- IrRh2Mn [I-4m2]: DFT (r2SCAN) modulus of the Mn atomic spin moment with SO coupling 3.69 μ_B
- UTlCsBr6 [P-31c]: r2SCAN+U modulus of the U atomic spin moment with SO coupling 1.85 μ_B, total ms (with SOC) 1.90 μB per formula unit
- IrBiYO6 [P-31c]: DFT (r2SCAN) modulus of the Ir atomic spin moment with SO coupling 0.95 μ_B, modulus of the O atomic spin moment with SO coupling 0.14 μ_B
- Ga3TaZr4 [I4/mcm]: DFT (r2SCAN) modulus of the Zr atomic spin moment with SO coupling 0.32 μ_B
- SnIrPu [P-62m]: DFT (r2SCAN) modulus of the Pu atomic spin moment with SO coupling 4.47 μ_B
- CrWZr [Imma]: DFT (r2SCAN) modulus of the Cr atomic spin moment with SO coupling 1.84 μ_B
- AlPt5Fe2 [Pbam]: DFT (r2SCAN) modulus of the Fe atomic spin moment with SO coupling 3.45 μ_B
- HfSnMoO6 [P42nm]: DFT (r2SCAN) modulus of the Mo atomic spin moment with SO coupling 1.06 μ_B
- Mn2Ac3LiO9 [P-3m1]: r2SCAN+U modulus of the Mn atomic spin moment with SO coupling 2.51 μ_B
- Hf3CrS8 [R-3m]: r2SCAN+rVV10 modulus of the Cr atomic spin moment with SO coupling 2.62 μ_B
- ReCe4Br5 [C2/m]: r2SCAN+U modulus of the Ce atomic spin moment with SO coupling 1.02 μ_B, modulus of the Re atomic spin moment with SO coupling 0.13 μ_B, total ms (with SOC) 4.61 μB per formula unit
- SnPdTi2 [P4/mmm]: DFT (r2SCAN) modulus of the Ti atomic spin moment with SO coupling 0.88 μ_B, total ms (with SOC) 2.27 μB per formula unit
- Ra2AlCmO5 [P2_1/m]: DFT (r2SCAN) Cm spin moment magnitude (with SOC) 6.10 μ_B
- UTl5S5 [C2/m]: r2SCAN+rVV10 modulus of the U atomic spin moment with SO coupling 1.11 μ_B
- TaIrMgO6 [P4_2nm]: DFT (r2SCAN) modulus of the Ir atomic spin moment with SO coupling 0.67 μ_B
- GaIrFeMn [F-43m]: DFT (r2SCAN) modulus of the Mn atomic spin moment with SO coupling 3.60 μ_B, modulus of the Fe atomic spin moment with SO coupling 2.97 μ_B, modulus of the Ir atomic spin moment with SO coupling 0.49 μ_B, total ms (with SOC) 6.97 μB per formula unit
- Tl2UZr2Se6 [C2/m]: r2SCAN+rVV10 modulus of the U atomic spin moment with SO coupling 2.25 μ_B, modulus of the Zr atomic spin moment with SO coupling 0.25 μ_B, total ms (with SOC) 3.48 μB per formula unit
- BaLa2IrO8 [P2/m]: DFT (r2SCAN) modulus of the Ir atomic spin moment with SO coupling 1.00 μ_B
- Ti2NbPt9 [P4/mmm]: DFT (r2SCAN) modulus of the Ti atomic spin moment with SO coupling 0.18 μ_B, modulus of the Nb atomic spin moment with SO coupling 0.18 μ_B
- AgHfB2O6 [C2/c]: DFT (r2SCAN) modulus of the Ag atomic spin moment with SO coupling 0.39 μ_B
- Pa2CuLiS5 [Cmc2_1]: DFT (r2SCAN) modulus of the Pa atomic spin moment with SO coupling 0.62 μ_B
- CrFe2Ir9 [P4/mmm]: DFT (r2SCAN) modulus of the Cr atomic spin moment with SO coupling 2.19 μ_B, modulus of the Fe atomic spin moment with SO coupling 3.20 μ_B
- PdTa4S8 [P63/mmc]: DFT (r2SCAN) modulus of the Pd atomic spin moment with SO coupling 0.45 μ_B, total ms (with SOC) 1.14 μB per formula unit
- UAg2Na2Te4 [C2/m]: r2SCAN+rVV10 modulus of the U atomic spin moment with SO coupling 2.09 μ_B